Calculated properties

N-for-Se substitution in a freestanding monolayer of GaSe was studied in r²SCAN+rVV10 + spin-orbit coupling (remark: such values missed their lab check), where its transition level above valence band (+1/0) equals -0.19 eV, its transition level below conduction band (+1/0) equals 2.75 eV, its transition level relative to the vacuum level (+1/0) equals -6.24 eV, its transition level above valence band (0/-1) equals 1.00 eV, its transition level below conduction band (0/-1) equals 1.57 eV and its transition level relative to the vacuum level (0/-1) equals -5.06 eV.
Within r²SCAN+rVV10//rev-vdW-DF2, the elementary step HCO* + * → CO* + H* on Al3Ti(110) with Al termination (remark: the same calculation in rev-vdW-DF2 missed its lab check) is found to have an activation barrier from the adsorbed reactant of 0.64 eV.
Within binary-encounter-Bethe (BEB) theory on Hartree-Fock orbitals with an ωB97M-V threshold, gaseous InPhCl2 (name: dichloro(phenyl)indium) (remark: not checked against measurements) is found to have a total electron-impact ionization cross section at 70 eV of 21.4 Å², a total electron-impact ionization cross section at 100 eV of 20.9 Å², a total electron-impact ionization cross section at 200 eV of 16.7 Å², a total electron-impact ionization cross section at 500 eV of 9.93 Å² and a total electron-impact ionization cross section at 1000 eV of 6.06 Å².
Y substituting for Si (Y(Si)) in low quartz (silica) (in the growth that favours it most, with chemical potentials relative to the elements of -8.58 eV for Y and -6.86 eV for Si) was studied in r²SCAN with HSE06 band edges (remark: not converged with the cell's size; not checked against measurements), where its formation energy with Fermi level at valence band top (charge +1) equals 3.18 eV, its formation energy with Fermi level at valence band top (charge -1) equals 6.49 eV and its formation energy with Fermi level in mid gap equals 2.59 eV.
Within DFT-PBEsol, C randomly substituted for N in titanium nitride in Fm-3m, #225 (5.8 per 100 lattice sites, or 12% of the N sites) is found to have a root-mean-square displacement of the atoms from their lattice sites of 0.01 Å and a largest principal strain against the perfect crystal at equal volume (in any cell, uncertain by up to 2 points) of 0.2 %.
Within DFT-r2SCAN, S substituting for N (S(N)) in cubic boron nitride is found to have a Bader charge of the S atom (defect charge +1) of -1.47 e.
The reaction O-H* + AlMe2(OiPr) → O-AlMe2* + iPrOH (AlMe2(OiPr) = isopropoxodimethylaluminium) at a full inhibitor layer of bis(dimethylamino)dimethylsilane (bound by SiMe2(NMe2)2 + H* → SiC4H12N* + C2H7N; 1.8 per nm²), less one molecule per cell, on amorphous Al2O3 surface with an OH density of 7.2 nm⁻² (1.11 nm² cell) was studied in optB88-vdW//r²SCAN+rVV10 (remark: not checked against measurements; one patch of a glass that a learned potential made; the slab has a lower form), where its transition-state energy (relative to the separated reactants) equals -1.70 eV, its activation barrier (from the adsorbed state) equals 0.83 eV, its shift of the transition-state energy by the inhibitor (inhibited less uninhibited surface, each at its best site) equals 0.71 eV, its reaction energy (from the separated reactants to the adsorbed products) equals -2.14 eV and its reaction energy (from the separated reactants to the separated products) equals -1.05 eV.
Ti substituting for Pt (Ti(Pt)) in platinum silicide in Pnma, #62 was studied in LAK + defect scattering theory (remark: not checked against measurements; the crystal distorts easily, so it may depend on the cell), where its residual resistivity in the dilute limit (averaged over directions) equals 56.3 μΩ cm per at.%.
Cu3Al in Pmmn (0.2 at.% excess Al, with the a axis shorter than b) was studied in PBEsol + transition-state theory with r²SCAN vibrations (remark: the same calculation in r2SCAN missed its lab check on diffusion in compounds; leaves out a mechanism that could be faster; a lower path may exist), where its Arrhenius activation energy at 300 °C of the net-transport (not tracer) diffusivity of Cu (along b) equals 1.78 eV, its log10 of the net-transport (not tracer) diffusivity of Cu in cm²/s at 100 °C (along b) equals -25.9, its log10 of the net-transport (not tracer) diffusivity of Cu in cm²/s at 300 °C (along b) equals -17.5 and its log10 of the net-transport (not tracer) diffusivity of Cu in cm²/s at 400 °C (along b) equals -15.2.
nickel acetylacetonate, Ni(acac)2, on clean Cu(111) (coverage 0.67 per nm², intact) was studied in r²SCAN+rVV10, where its net Bader charge on the adsorbate equals -0.02 e and its work function change on adsorption equals -1.17 eV.
An O atom (bonded to 3 In and 1 Ga; to 2 In and 1 Ga without the defect; 3.62 Å from the defect) at an O vacancy (charge 0; the missing O was bonded to 2 Ga and 1 Zn; nearest metals Zn at 1.4 Å, Ga at 1.6 Å, Ga at 2.6 Å, Ga at 3.2 Å and Zn at 3.5 Å) in InGaZnO4 quenched into the amorphous state at 3 K ps⁻¹ was studied in DFT-r2SCAN (remark: such values missed their lab check; a learned potential made the glass), where its quadrupole coupling C_Q of ¹⁷O equals 3.73 MHz and its field-gradient asymmetry η equals 0.51.
Within DFT-HSE06, YVB4 in Pbam, #55 (r2SCAN structure, axes c < a < b) is found to have a product ρλ of resistivity and mean free path (constant mean free path, along a) of 75.8 ×10⁻¹⁶ Ω m², a product ρλ of resistivity and mean free path (constant mean free path, along b) of 57.9 ×10⁻¹⁶ Ω m², a product ρλ of resistivity and mean free path (constant mean free path, along c) of 32.5 ×10⁻¹⁶ Ω m² and a product ρλ of resistivity and mean free path (constant mean free path, from the conductivity's mean over directions) of 49.0 ×10⁻¹⁶ Ω m².